Computed values

At the DFT-r2SCAN level, WVNbTi in F-43m, no. 216 shows a formation energy from the elements of 0.01 eV atom⁻¹. According to r2SCAN+rVV10, SrGdCuTe2Se in Cmcm has a formation energy from the elements of -1.53 eV atom⁻¹. At the DFT-r2SCAN level, In2IrBa6 in P21/c, no. 14 shows a formation energy from the elements of -0.36 eV atom⁻¹. At the r2SCAN+rVV10 level, Ta10TeSe3 in P4mm, no. 99 shows a formation energy from the elements of -0.40 eV atom⁻¹. According to DFT-r2SCAN, AlCuZr in P-62m, no. 189 has a formation energy from the elements of -0.47 eV atom⁻¹. According to DFT-r2SCAN, Zn4AuY in Cmcm, no. 63 has a formation energy from the elements of -0.36 eV atom⁻¹. According to DFT-r2SCAN, In2Rh3Mn in P-3m1, no. 164 has a formation energy from the elements of -0.54 eV atom⁻¹. According to DFT-r2SCAN, SnBa4P in P4/mmm, no. 123 has a formation energy from the elements of -0.87 eV atom⁻¹. According to r2SCAN+rVV10, Mg2LiCsCl6 in C2/c, no. 15 has a formation energy from the elements of -2.14 eV atom⁻¹. According to DFT-r2SCAN, Ga4Mg7La3 in C2/m, no. 12 has a formation energy from the elements of -0.41 eV atom⁻¹. At the DFT-r2SCAN level, AlGa3Pt2Sc2 in Cm, no. 8 shows a formation energy from the elements of -0.98 eV atom⁻¹. According to DFT-r2SCAN, Nb2PdO6 in C2/c, no. 15 has a formation energy from the elements of -2.31 eV atom⁻¹. At the DFT-r2SCAN level, FeRh4Si2 in R-3m shows a formation energy from the elements of -0.68 eV atom⁻¹. According to DFT-r2SCAN, GaPdRu2Sc4 in R-3m, no. 166 has a formation energy from the elements of -0.72 eV atom⁻¹. At the DFT-r2SCAN level, GaPtCoSc in F-43m, no. 216 shows a formation energy from the elements of -0.78 eV atom⁻¹. At the DFT-r2SCAN level, In4LaSr in F-43m, no. 216 shows a formation energy from the elements of -0.56 eV atom⁻¹.